Simulation summary

crystal	symmetry	case	method	remark	result
rhombohedral AlGaAsSb	#160	biaxially strained by -2% in the (0001) plane	PET-MAD-S 1.6+D3(BJ) (machine-learned potential)	-	E_strain 8.930 meV per atom; mean biaxial stress (tension positive) -2.888 GPa
LiC	Immm	+2.4% biaxial strain in the (001) plane, other dimensions held	PBEsol	-	E_strain 4.707 meV per atom; mean biaxial stress (tension positive) 2.900 GPa
rhombohedral BaTiO3	R3m	-1.5% uniaxial strain along [0001], other dimensions held	PBE	-	E_strain 2.201 meV per atom; tension-positive uniaxial stress -3.208 GPa
orthorhombic Mo3WC4	#25	(001) in-plane biaxial strain of +2.4%, no out-of-plane cell relaxation	SevenNet-0 (machine-learned potential)	-	E_strain 31.26 meV per atom; mean biaxial stress (tension positive) 18.73 GPa
SnTaS4	-	nanosheet, isotropic in-plane strain of -1.2%	LDA	doubtful	E_strain 3.274 meV per atom
rhombohedral Al2In2P3As	#160	(0001) in-plane biaxial strain of -3.6%, no out-of-plane cell relaxation	SevenNet-0 (machine-learned potential)	-	E_strain 32.05 meV per atom; mean biaxial stress (tension positive) -6.278 GPa
trigonal BaSb2O6 (barium antimonate)	#162	biaxially strained by +2.4% in the (0001) plane	PBE	-	E_strain 13.63 meV per atom; mean biaxial stress (tension positive) 5.454 GPa
monoclinic HfY2GeO7	#8	[010] axis strained uniaxially by -0.8%	PBE	-	E_strain 0.206 meV per atom; tension-positive uniaxial stress -0.507 GPa